{"compound": "Ti on Zr's site in a stack of monoclinic ZrO2(010) between TiN(001) electrodes", "system": "2.0 Å from the electrode's outer plane at interface 1, at a site bonded to 1 N + 6 O, 9.2×10¹³ per cm²", "method": "PBEsol", "remark": "one site in one model; not checked against measurements", "formation energy at the electrode's Fermi level (against hcp Ti and hcp Zr) [eV]": 1.29}
{"compound": "O at the (202̄1)[12̄10] symmetric tilt grain boundary of hcp Ru", "system": "on the most open Ru site of the GB, 1 solute/0.72 nm²", "method": "r2SCAN", "remark": "this method missed its lab check", "segregation energy relative to an interstitial site in bulk Ru (negative = favorable segregation) [eV]": -0.04}
{"compound": "diplatinum silicide", "space_group": "I4/mmm, #139", "system": "Ptᵢ", "method": "PBEsol + defect scattering theory", "remark": "not checked against measurements; may depend on the cell's size; spin-orbit coupling would change it", "direction-averaged residual resistivity per atomic percent in the dilute limit [μΩ cm per at.%]": 14.6}
{"compound": "indium gallium zinc oxide", "space_group": "P2/m, #10", "system": "Li_Zn–v_In complex, cations ordered, In site, first shell of 6 O with mean distance 2.19 Å, m_tot = 2 μB at q = -2 and 1 μB at q = -3", "method": "HSE06", "remark": "one charge is never the lowest (negative U); the pair isn't bound at some charges; from an extrapolated curve; such values missed their lab check", "relaxation energy in charge state -2, from the equilibrium geometry of charge state -3 [eV]": 1.02, "Huang–Rhys factor S for relaxation in charge state -2 from the geometry of charge state -3": 32}